Calculated properties

An O atom (bonded to 1 In, 1 Ga and 1 Zn; to 1 In, 1 Ga and 2 Zn without the defect; 3.92 Å from the defect) at an O vacancy holding two H (charge +2; as one H on metal and a hydroxyl; the missing O was bonded to 3 In; nearest metals In at 1.9 Å, In at 2.1 Å, In at 2.3 Å, In at 3.1 Å and Ga at 3.3 Å) in a-InGaZnO (In:Ga:Zn = 2:1:1) was studied in HSE06 on r2SCAN geometries (remark: such values missed their lab check; a learned potential made the glass), where its C_Q (e²qQ/h) of ¹⁷O equals 5.04 MHz.
Within ωB97X-D3(BJ), BCl3 + CH3OH → BCl2OCH3 + HCl (gas-phase protonolysis) is found to have a r(B–O) for the bond formed in the first product of 1.34 Å, a B-O Mayer BO (bond formed, product 1) of 1.47, a Hirshfeld stockholder charge on the first product's boron atom of 0.21 e, a length of the new hydrogen–chlorine bond in the second reaction product of 1.28 Å and a Mayer bond order of the second product's new hydrogen–chlorine bond of 0.99.
The reaction Mo(CO)6 → Mo(CO)5* + CO on dried amorphous SiO2, with strained, exposed Si and 1.4 free OH per nm² (1.45 nm² cell, gas at 10 Pa) was studied in transition-state theory on r2SCAN+rVV10 (remark: this method missed its lab check on sticking probabilities; one patch of a glass that a learned potential made; the slab has a lower form), where its log10 of the net rate per site in s⁻¹ at 150 °C, for this reaction in the absence of competing ones equals -8.5, its log10 of the net rate per site in s⁻¹ at 250 °C, for this reaction in the absence of competing ones equals -6.8, its log10 of the net rate per site in s⁻¹ at 350 °C, for this reaction in the absence of competing ones equals -5.7 and its log10 of the net rate per site in s⁻¹ at 450 °C, for this reaction in the absence of competing ones equals -4.9.
Within optB88-vdW//rev-vdW-DF2, the decomposition of surface-bound W(CO)2 to surface-bound W(CO) and CO on silicon-terminated tetragonal WSi2(112) (remark: this method puts whole depositions too far uphill) is found to have an energy change of the surface reaction, each species adsorbed on its own of 1.35 eV.
Within r2SCAN+rVV10, the reaction ZrCl4 → ZrCl3* + Cl* on NH2/NH-terminated amorphous Si3N4 (4.3 NH2/nm², 4.3 NH/nm²) (1.16 nm² of surface per supercell) (remark: not checked against measurements; its edge-sharing tetrahedra may be unusually reactive; one patch of a glass that a learned potential made; other bonds change too; the slab has a lower form) is found to have a reaction energy before product desorption, relative to the separated reactants of -2.00 eV.
the gas-phase reaction Ca(iPr-fmd)2 → Ca(iPr-fmd) + iPr-fmd (iPr-fmd: N,N'-diisopropylformamidinato) was studied in ωB97M-V//PBE0-D3(BJ) (remark: not checked against measurements), where its BDE at 298 K equals 449.8 kJ mol⁻¹, its reaction free energy at 298 K and 1 bar equals 389 kJ mol⁻¹, its reaction free energy at 500 K and 1 bar equals 344 kJ mol⁻¹ and its reaction free energy at 700 K and 1 bar equals 300 kJ mol⁻¹.
Within ωB97X-D3(BJ), gaseous Mo(CO)3(PF3) (name: tricarbonyl(trifluorophosphine)molybdenum) is found to have a center-to-ligand d_min(Mo–C) of 1.920 Å, a max. central atom-ligand distance d(Mo-C) of 2.051 Å, a r(Mo-P) of 2.331 Å, a carbon–molybdenum–carbon angle of 87 deg, a min ∠C-Mo-P of 86 deg and a maximum C-Mo-P angle of 171 deg.
dissociative ionization of gas-phase ZnCl(NSi2H6) by electron impact to give Zn(NSi2H6)⁺ + Cl + 2e⁻ was studied in r2SCAN-D4//ωB97X-D3(BJ) (remark: not checked against measurements), where its thermochemical reaction threshold ΔE(0 K) equals 12.80 eV.
Within HSE06 on r2SCAN geometries, InGaZnO4 (space group R3m) doped with 3.1×10²¹ cm⁻³ Zr on 25% of the In sites (non-SOC calculation, crystal with distinct Ga and Zn layers, ordered array of charge-neutral dopants, undoped lattice constants from r2SCAN) (remark: not checked against measurements) is found to have a Fermi energy measured from the bottom of the conduction band for rigid filling of the undoped host bands with as many electrons of 2.006 eV and a rigid-band density of states at the Fermi level of the undoped host at the same electron concentration of 3.2e+21 per eV per cm³.
Within r2SCAN-D4//ωB97X-D3(BJ), the SnH2(OH) + OH dissociation channel of the isolated SnH2(OH)2 molecule (remark: not checked against measurements) is found to have a bond dissociation energy at 0 K of 3.79 eV.
Within optB88-vdW//rev-vdW-DF2, the elementary step Mo(CH2CHCH2)2* + O* → Mo(CH2CHCH2)(CH2CHCH)* + OH* on Mo(110) (remark: this method puts whole depositions too far uphill) is found to have an energy change of the surface reaction, each species adsorbed on its own of 1.02 eV.
gaseous BMe(AsH3)⁺ (doublet, cation of: (arsine)(methyl)boron) was studied in ωB97X-D3(BJ), where its zero-point energy correction equals 1.724 eV.